gaseous MnO, name: manganese monoxide; ωB97M-V//ωB97X-D3(BJ); energy of the relaxed anion relative to the anion at the neutral geometry: -0.03 eV
wurtzite Al0.75Sc0.25N with La on 16.7% of the cation sites, (0001) film at 0% biaxial strain, one quasi-random Al28Sc12La8N48 cell, single domain; DFT (LDA) (remark: not checked against measurements); elastic stiffness coefficient c11 (Voigt notation): 218 GPa; elastic stiffness coefficient c12 (Voigt notation): 135 GPa; elastic stiffness coefficient c13 (Voigt notation): 121 GPa; elastic stiffness coefficient c33 (Voigt notation): 202 GPa; elastic stiffness coefficient c44 (Voigt notation): 62 GPa
single Sn atom adsorbed on Co(0001); transition-state theory on r2SCAN+rVV10 with RPBE's prefactor (remark: this method missed its lab check on barriers); hop frequency per pathway in the easiest direction at 25 °C: 1.7e+10 s⁻¹; hop frequency per pathway in the easiest direction at 100 °C: 3.6e+10 s⁻¹
bare W(110) surface, reaction Hf(OtBu)4 → C16H35HfO4* + H* (by C-H scission; Hf(OtBu)4 = tetrakis(tert-butoxo)hafnium) at a full inhibitor layer of acetic acid (bound by AcOH → C2H3O2* + ½ H2; 7.4 per nm²), less one molecule per cell,, 1.48 nm² cell; rev-vdW-DF2//r2SCAN+rVV10 (remark: not checked against measurements); reaction energy to the adsorbed products, relative to the separated reactants: 2.83 eV
gas-phase proton-transfer reaction ScCl3 + H2O2 → Sc(OOH)Cl2 + HCl; CCSD(T)//ωB97X-D3(BJ) (remark: the same calculation in ωB97M-V missed its lab check on transition metals' reaction enthalpies); 298 K reaction enthalpy: -20.9 kJ/mol
unsupported (0001) nanosheet of 4 cation layers taken from the wurtzite polymorph of GaN (P6_3mc), 2×2 cell, with 1 × (N³⁻ added on the positive face and N³⁻ taken off on the negative face) per 35 Å² cell; r2SCAN+rVV10 (remark: not checked against measurements); cation Bader charge averaged over cation layer 1 (layer 1 at the positive polar face): 1.55 e; cation Bader charge averaged over cation layer 2 (layer 1 at the positive polar face): 1.61 e; cation Bader charge averaged over cation layer 3 (layer 1 at the positive polar face): 1.62 e; cation Bader charge averaged over cation layer 4 (layer 1 at the positive polar face): 1.48 e
amorphous In-Ga-Zn oxide (In:Ga:Zn = 2:1:3), O atom (bonded to 2 In and 2 Zn; to 1 In and 2 Zn without the defect; 3.07 Å from the defect) at interstitial H (charge -1; as H on metal; nearest metals Zn at 1.6 Å, Zn at 1.7 Å, In at 2.9 Å, In at 3.1 Å and Zn at 3.3 Å); HSE06 on r2SCAN geometries (remark: such values missed their lab check; a learned potential made the glass; usually not the lowest form at this charge); ¹⁷O QCC (C_Q): -2.64 MHz
bare monoclinic-phase HfO2 (-111) substrate, surface Hf atom (bonded to 6 O, and to F of the adsorbate; 1.1 Å below the adsorbate-free surface's top heavy atom) beside intact adsorbed CF4, coverage 0.76 per nm²; PBEsol ΔSCF on r2SCAN+rVV10 geometries (remark: its lab check passed, but had no case like this; less sure for a transition metal in a compound); Hf 4f7/2 binding energy shift relative to the substrate peak: 0.29 eV
tetragonal CuAl2 in I4/mcm, No. 140, vacancy-assisted Pd migration, on Al's site, paired with a vacancy of Al; PBEsol on r2SCAN geometries (remark: the same calculation in r2SCAN missed its lab check); Ea for diffusion at constant cv: 0.72 eV
InP (110) surface, bare before adsorption, with 10.9 × 10¹⁴ H atoms/cm² adsorbed, 1.47 nm² cell; r2SCAN+rVV10 (remark: a rebuilt layer, which a real surface needn't reach; from a provisional projection); mean ICOHP per H-In bond, added H with 1 In neighbors: -5.07 eV; mean BO(H–In) by ICOBI, added H bonded to 1 In: 0.90
reaction Hf(N(CH3)2)2(NH2)* → Hf(HN(CH3)2)(N(CH3)2)(NH)* on Hf/N-terminated HfN(100); harmonic transition-state theory on r2SCAN+rVV10//rev-vdW-DF2 (remark: the same calculation in rev-vdW-DF2 missed its lab check on barriers; the program warned about an electronic state); base-10 logarithm of the forward reaction rate constant in s⁻¹ at 200 °C: 2.4; base-10 logarithm of the forward reaction rate constant in s⁻¹ at 300 °C: 4.6; base-10 logarithm of the forward reaction rate constant in s⁻¹ at 400 °C: 6.1; log10(k_rev/s⁻¹) at 300 °C: 8.0
Si, Te_Si, charge +2, no free-carrier scattering, 1e20 defects/cm³; HSE06 (partly with r2SCAN force constants) + T-matrix and Boltzmann transport (remark: the same calculation in r2SCAN missed its lab check on dopants that give free carriers); mean phonon-defect scattering rate τ⁻¹ at 1 THz from the force-constant perturbation VK alone: 0.015 ns⁻¹; mean phonon-defect scattering rate τ⁻¹ at 1.5 THz from the force-constant perturbation VK alone: 0.090 ns⁻¹; mean phonon-defect scattering rate τ⁻¹ at 2 THz from the force-constant perturbation VK alone: 0.35 ns⁻¹; mean phonon-defect scattering rate τ⁻¹ at 3 THz from the force-constant perturbation VK alone: 3.8 ns⁻¹; mean phonon-defect scattering rate τ⁻¹ at 4 THz from the force-constant perturbation VK alone: 36 ns⁻¹; mean phonon-defect scattering rate τ⁻¹ at 6 THz from the force-constant perturbation VK alone: 21 ns⁻¹